Computed values

cubic Cs$_{2}$KYF$_{6}$ (space group Fm-3m) by DFT-HSE06 → calculated smallest direct gap 8.91 eV
orthorhombic BaHfSe$_{3}$ (space group Pnma) by r²SCAN+rVV10 → calculated smallest direct gap 1.22 eV